Compound, Space group, Functional, Result
Br8 Li5 Na3, R3̄m, r²SCAN, in-plane electron effective mass m*ab 0.36 m_e; me*[001] 0.35 m_e
Cu1 Ge4 O12 Y2, P1̄, r²SCAN, conduction-band effective mass at 11° from [11̄0] 4.1 m_e; conduction-band effective mass at 6° from the normal to the (001) plane 11 m_e; conduction-band effective mass at 12° from [110] 33 m_e
C₁₆H₂₄N₆O₆S₂, P1̄, r²SCAN+rVV10, effective electron mass along a direction 22° from [010] 1.6 m_e; electron effective mass at 14° from the c axis 3.0 m_e; CB effective mass me* at 4° from the a* direction 18 m_e
Lu2 Mg1 O6 W1, P1, r²SCAN+U, CB effective mass me* at 15° from the a* direction 7.2 m_e; conduction-band effective mass at 18° from the normal to the (001) plane 11 m_e; effective electron mass along a direction 4° from [010] 32 m_e